Simulation summary

Q: What does r2SCAN give for Hf5Ru4Zn (P4/mmm, no. 123)?
A: The Im ε_inter at ħω = 3 eV is 16 and the Im ε_inter at ħω = 5 eV is 14.

Q: What does r2SCAN give for MnRuRhSi (F-43m, no. 216)?
A: The Im ε_inter at ħω = 3 eV is 18 and the Im ε_inter at ħω = 5 eV is 9.7.

Task: estimate the r2SCAN result for Mg2Pd6B (Fm-3m, no. 225).
Answer: Im ε_inter at ħω = 3 eV 8.5 and Im ε_inter at ħω = 5 eV 4.9

Task: estimate the r2SCAN result for TiTaCrRu (P4mm, no. 99).
Answer: Im ε_inter at ħω = 3 eV 27 and Im ε_inter at ħω = 5 eV 15